DFT results

When BaAlIrO₆ (P312, no. 149) is calculated with r2SCAN shifted to the HSE06 gap, the refractive index at 589 nm (across c) is 2.52 and the refractive index at 589 nm (along c) is 2.44.